Simulation summary

Within DFT-LDA, tetragonal rutile tin(IV) oxide (with +3% equibiaxial strain applied parallel to (001)) is found to have an a-axis lattice constant of 4.872 Å and a c of 3.137 Å. As measured, unstrained SnO2 (cassiterite, P42/mnm) has a = 4.73, c = 3.18 Å. a (311)-oriented face-centered cubic cobalt metal surface (13.8 Å thick film) was studied in DFT (PBEsol) (remark: doubtful: it includes the strain energy of another functional's geometry), where its surface formation energy equals 3.0 J m⁻². Experimentally, Co (Fm-3m) has a mean surface energy of 1.95 J/m² (solid-vapour, near melting point). Within rev-vdW-DF2, TaWTi₆C₈ in P2/m is found to have a formation energy per atom of -0.9 eV per atom. a (111)-oriented fcc gold surface (16.5 Å thick film) was studied in PET-MAD-S 1.6 (machine-learned potential), where its surface formation energy equals 0.8 J m⁻². In experiments on Au (fcc, Fm-3m), the mean surface energy is 1.4 J/m².